Simulation summary

CuPt-ordered Ga0.5Al0.5As, conduction electrons | r²SCAN + SOC | peak τ-scaled power factor σS²/τ at room temperature 11 ×10¹⁰ W/(m K² s) | peak τ-scaled power factor σS²/τ at 600 K 43 ×10¹⁰ W/(m K² s) | peak τ-scaled power factor σS²/τ at 900 K 87 ×10¹⁰ W/(m K² s)
LaTaO4 (Pbca, no. 61), p-type conduction | r²SCAN + SOC | thermopower at 900 K for a doping level of 1e+18 cm⁻³ 804 uV/K | thermopower at 900 K for a doping level of 1e+19 cm⁻³ 605 uV/K | thermopower at 900 K for a doping level of 1e+20 cm⁻³ 407 uV/K | thermopower at 900 K for a doping level of 1e+21 cm⁻³ 213 uV/K
La4IrO7 (C2/m, no. 12) | r2SCAN | magnetic moment per atom 0.03 Bohr magnetons per atom
La2MnO6 (C2/c) | r²SCAN+U | specific heat at constant volume at 298 K 0.411 J/g·K
YBi(PO4)2 (I-4m2, no. 119) | r2SCAN | position of the strongest infrared absorption band 961 cm⁻¹ | IR intensity of the most intense mode 4093 km/mol | IR intensity summed over all modes 11517 km/mol | frequency of the highest polar LO mode 1167 cm⁻¹
KBaPO4 (Pnma, no. 62), p-type conduction | r²SCAN + SOC (remark: The holes are so heavy that they may hop rather than move in bands, which the calculation assumes) | thermopower at 600 K for a doping level of 1e+18 cm⁻³ 829 uV/K | thermopower at 600 K for a doping level of 1e+19 cm⁻³ 631 uV/K | thermopower at 600 K for a doping level of 1e+20 cm⁻³ 432 uV/K | thermopower at 600 K for a doping level of 1e+21 cm⁻³ 234 uV/K
ZrPN3 (C2/c, no. 15), conduction electrons | HSE06 + SOC | thermopower at room temperature for a doping level of 1e+18 cm⁻³ -581 uV/K | thermopower at room temperature for a doping level of 1e+19 cm⁻³ -385 uV/K | thermopower at room temperature for a doping level of 1e+20 cm⁻³ -202 uV/K | thermopower at room temperature for a doping level of 1e+21 cm⁻³ -49 uV/K
Ti3Pt4Bi2Sb2 (I-42m, no. 121), at 600 K | r2SCAN | frequency at which the normalised accumulated lattice thermal conductivity reaches 50% 37 cm⁻¹ | frequency at which the normalised accumulated lattice thermal conductivity reaches 90% 79 cm⁻¹
Ca2BiVO6 (Cmc21, no. 36) | r2SCAN | frequency of the highest polar LO mode 876 cm⁻¹
ordered GaTe0.25Se0.75 (P63mc, no. 186) | r²SCAN+rVV10 | energy above the convex hull 25 meV/atom | cohesive energy of the solid 3.43 eV atom⁻¹ | volumetric mass density 5.15 g/cc | DFT+SOC formation energy -0.584 eV atom⁻¹
Hg4SeS3 (Pmn21), electrons | r²SCAN + SOC (remark: The undoped crystal's own electrons and holes change the coefficient by 10 μV/K or more up to 10¹⁸ per cm³ at 300 K, up to 10¹⁹ at 600 K and up to 10¹⁹ at 900 K, and the second set's often at heavier doping and lower temperature too. Those values hang on the overlap, and on giving electrons and holes the same relaxation time. r2SCAN can close a real gap) | thermopower at 900 K for a doping level of 1e+18 cm⁻³ -60 uV/K | thermopower at 900 K for a doping level of 1e+19 cm⁻³ -75 uV/K
Cu2SnSeS2 (Cmc21) | r2SCAN | average on-site force constant of Cu 60 N/m | average on-site force constant of Sn 176 N/m | average on-site force constant of Se 111 N/m | average on-site force constant of S 139 N/m
SnSi2As4 (P-42m, no. 111) | r2SCAN | average phonon wavenumber 199 cm⁻¹ | Debye temperature θD from the average phonon frequency 382 K | widest phononic band gap 51 cm⁻¹ | E_ZPE 37.0 meV/atom | specific heat at constant volume at 298 K 0.335 J/g·K
V3Si2O8 (Pc) | r²SCAN+U and HSE06 | C44 93.0 GPa | C55 92.3 GPa | C66 99.9 GPa | C15 -1.2 GPa | C25 2.9 GPa | C35 17.2 GPa
HgC12N6H8Br2 (P-1, no. 2), conduction electrons | HSE06 + SOC | peak τ-scaled power factor σS²/τ at room temperature 8.0 ×10¹⁰ W/(m K² s) | peak τ-scaled power factor σS²/τ at 600 K 9.6 ×10¹⁰ W/(m K² s) | peak τ-scaled power factor σS²/τ at 900 K 8.9 ×10¹⁰ W/(m K² s)
Ba2MgH6 (P-3m1, no. 164) | r2SCAN (remark: without LO-TO splitting) | highest Γ-point phonon frequency 1231 cm⁻¹